{"compound": "ScAl2MoO6", "space_group": "R-3m", "system": "temperature: 300, grain: 20", "method": "Boltzmann equation in r2SCAN+U", "remark": "without scattering by spins", "average lattice thermal conductivity at room temperature from the Boltzmann transport equation with r2SCAN+U [W/(m·K)]": 24.56, "κ_lat along the lowest-conductivity axis (T = 300 K, BTE, r²SCAN+U) [W/(m·K)]": 16.22, "ratio of κph along the most conductive direction to that along the least conductive (300 K, Boltzmann equation, r²SCAN+U)": 1.77, "average κ_lat (r2SCAN+U, 300 K, grain size 20 nm) [W/(m·K)]": 9.0}
{"compound": "monoclinic VIrO4", "space_group": "C2/m", "system": "temperature: 300, grain: 50", "method": "Boltzmann equation in r2SCAN+U", "average lattice thermal conductivity at room temperature from the Boltzmann transport equation with r2SCAN+U [W/(m·K)]": 12.82, "κ_lat along the lowest-conductivity axis (T = 300 K, BTE, r²SCAN+U) [W/(m·K)]": 10.32, "ratio of κph along the most conductive direction to that along the least conductive (300 K, Boltzmann equation, r²SCAN+U)": 1.57, "average frequency-normalised phonon broadening at room temperature from r2SCAN+U Boltzmann transport calculations [%]": 0.95, "wave-like tunneling fraction of the lattice thermal conductivity at room temperature from the Boltzmann transport equation with r2SCAN+U [%]": 2.04, "average κ_lat (r2SCAN+U, 300 K, grain size 50 nm) [W/(m·K)]": 4.7}
{"compound": "tetragonal MoLiOF4", "space_group": "P4/n", "system": "temperature: 300", "method": "Boltzmann equation in r2SCAN+U+rVV10", "remark": "without scattering by spins", "average lattice thermal conductivity at room temperature from the Boltzmann transport equation with r2SCAN+U [W/(m·K)]": 2.56, "lowest directional κL at room temperature (vdW-corrected r²SCAN+U) [W/(m·K)]": 1.85, "ratio of κph along the most conductive direction to that along the least conductive (300 K, Boltzmann equation, r²SCAN+U)": 2.16}
{"compound": "tetragonal Cu2BaO4", "space_group": "P4/mnc", "system": "temperature: 300", "method": "Boltzmann equation in r2SCAN+U", "average lattice thermal conductivity at room temperature from the Boltzmann transport equation with r2SCAN+U [W/(m·K)]": 11.31, "smallest principal value of the r2SCAN+U lattice thermal conductivity tensor at room temperature [W/(m·K)]": 3.22, "r2SCAN+U anisotropy ratio (max/min) of the lattice thermal conductivity at room temperature": 8.5, "mean relative phonon linewidth at room temperature (r2SCAN+U) [%]": 2.2, "wave-like tunneling fraction of the lattice thermal conductivity at room temperature from the Boltzmann transport equation with r2SCAN+U [%]": 4.95}
{"compound": "monoclinic FeMn2CsO6", "space_group": "C2/m", "system": "temperature: 300", "method": "Boltzmann equation in r2SCAN+U", "remark": "without scattering by spins", "average lattice thermal conductivity at room temperature from the Boltzmann transport equation with r2SCAN+U [W/(m·K)]": 9.96, "smallest principal value of the r2SCAN+U lattice thermal conductivity tensor at room temperature [W/(m·K)]": 1.70, "r2SCAN+U anisotropy ratio (max/min) of the lattice thermal conductivity at room temperature": 8.5}
{"compound": "RhVO4", "space_group": "Cmcm", "system": "temperature: 300, grain: 50", "method": "Boltzmann equation in r2SCAN+U", "average lattice thermal conductivity at room temperature from the Boltzmann transport equation with r2SCAN+U [W/(m·K)]": 34.14, "κ_lat along the lowest-conductivity axis (T = 300 K, BTE, r²SCAN+U) [W/(m·K)]": 29.12, "ratio of κph along the most conductive direction to that along the least conductive (300 K, Boltzmann equation, r²SCAN+U)": 1.48, "average frequency-normalised phonon broadening at room temperature from r2SCAN+U Boltzmann transport calculations [%]": 0.70, "wave-like tunneling fraction of the lattice thermal conductivity at room temperature from the Boltzmann transport equation with r2SCAN+U [%]": 0.54, "average κ_lat (r2SCAN+U, 300 K, grain size 50 nm) [W/(m·K)]": 11.3}
{"compound": "triclinic TiNiGe2O7", "space_group": "P1", "system": "temperature: 300", "method": "Boltzmann equation in r2SCAN+U", "remark": "without scattering by spins", "average lattice thermal conductivity at room temperature from the Boltzmann transport equation with r2SCAN+U [W/(m·K)]": 5.25, "smallest principal value of the r2SCAN+U lattice thermal conductivity tensor at room temperature [W/(m·K)]": 4.30, "ratio of κph along the most conductive direction to that along the least conductive (300 K, Boltzmann equation, r²SCAN+U)": 1.49}
{"compound": "orthorhombic Pt3ZnO7", "space_group": "Pmn21", "system": "temperature: 300", "method": "Boltzmann equation in r2SCAN+U", "average lattice thermal conductivity at room temperature from the Boltzmann transport equation with r2SCAN+U [W/(m·K)]": 31.82, "κ_lat along the lowest-conductivity axis (T = 300 K, BTE, r²SCAN+U) [W/(m·K)]": 11.70, "ratio of κph along the most conductive direction to that along the least conductive (300 K, Boltzmann equation, r²SCAN+U)": 5.13, "average frequency-normalised phonon broadening at room temperature from r2SCAN+U Boltzmann transport calculations [%]": 0.60, "wave-like tunneling fraction of the lattice thermal conductivity at room temperature from the Boltzmann transport equation with r2SCAN+U [%]": 1.00}
{"compound": "trigonal Mn2CoRbO6", "space_group": "P-31m", "system": "temperature: 300", "method": "Boltzmann equation in r2SCAN+U", "remark": "without scattering by spins", "average lattice thermal conductivity at room temperature from the Boltzmann transport equation with r2SCAN+U [W/(m·K)]": 26.18, "smallest principal value of the r2SCAN+U lattice thermal conductivity tensor at room temperature [W/(m·K)]": 1.58}
{"compound": "rhombohedral TiRh2MgO6", "space_group": "R3", "system": "temperature: 300", "method": "Boltzmann equation in r2SCAN+U", "average lattice thermal conductivity at room temperature from the Boltzmann transport equation with r2SCAN+U [W/(m·K)]": 19.59, "κ_lat along the lowest-conductivity axis (T = 300 K, BTE, r²SCAN+U) [W/(m·K)]": 18.31, "ratio of κph along the most conductive direction to that along the least conductive (300 K, Boltzmann equation, r²SCAN+U)": 1.21, "average frequency-normalised phonon broadening at room temperature from r2SCAN+U Boltzmann transport calculations [%]": 1.00, "wave-like tunneling fraction of the lattice thermal conductivity at room temperature from the Boltzmann transport equation with r2SCAN+U [%]": 1.12}
{"compound": "Pt2VO6", "space_group": "C2/m", "system": "temperature: 300, grain: 50", "method": "Boltzmann equation in r2SCAN+U", "remark": "without scattering by spins", "average lattice thermal conductivity at room temperature from the Boltzmann transport equation with r2SCAN+U [W/(m·K)]": 26.40, "κ_lat along the lowest-conductivity axis (T = 300 K, BTE, r²SCAN+U) [W/(m·K)]": 21.30, "ratio of κph along the most conductive direction to that along the least conductive (300 K, Boltzmann equation, r²SCAN+U)": 1.60, "average κ_lat (r2SCAN+U, 300 K, grain size 50 nm) [W/(m·K)]": 6.8}
{"compound": "Pt2TiO6", "space_group": "P42/mnm", "system": "temperature: 300", "method": "Boltzmann equation in r2SCAN+U", "average lattice thermal conductivity at room temperature from the Boltzmann transport equation with r2SCAN+U [W/(m·K)]": 29.84, "κ_lat along the lowest-conductivity axis (T = 300 K, BTE, r²SCAN+U) [W/(m·K)]": 26.64, "ratio of κph along the most conductive direction to that along the least conductive (300 K, Boltzmann equation, r²SCAN+U)": 1.36, "average frequency-normalised phonon broadening at room temperature from r2SCAN+U Boltzmann transport calculations [%]": 0.78, "wave-like tunneling fraction of the lattice thermal conductivity at room temperature from the Boltzmann transport equation with r2SCAN+U [%]": 1.18}
{"compound": "cubic Ni2Tl2O7", "space_group": "Fd-3m", "system": "temperature: 300", "method": "Boltzmann equation in r2SCAN+U", "average lattice thermal conductivity at room temperature from the Boltzmann transport equation with r2SCAN+U [W/(m·K)]": 5.70, "κ_lat along the lowest-conductivity axis (T = 300 K, BTE, r²SCAN+U) [W/(m·K)]": 5.70, "ratio of κph along the most conductive direction to that along the least conductive (300 K, Boltzmann equation, r²SCAN+U)": 1.00, "average frequency-normalised phonon broadening at room temperature from r2SCAN+U Boltzmann transport calculations [%]": 1.82, "wave-like tunneling fraction of the lattice thermal conductivity at room temperature from the Boltzmann transport equation with r2SCAN+U [%]": 9.91}
{"compound": "Bi2MoO6", "space_group": "Pca21", "system": "temperature: 300", "method": "Boltzmann equation in r2SCAN+U", "average lattice thermal conductivity at room temperature from the Boltzmann transport equation with r2SCAN+U [W/(m·K)]": 1.64, "κ_lat along the lowest-conductivity axis (T = 300 K, BTE, r²SCAN+U) [W/(m·K)]": 1.17, "ratio of κph along the most conductive direction to that along the least conductive (300 K, Boltzmann equation, r²SCAN+U)": 1.68, "mean relative phonon linewidth at room temperature (r2SCAN+U) [%]": 4.7, "off-diagonal share of the phonon thermal conductivity at room temperature (Hubbard-corrected r2SCAN) [%]": 35}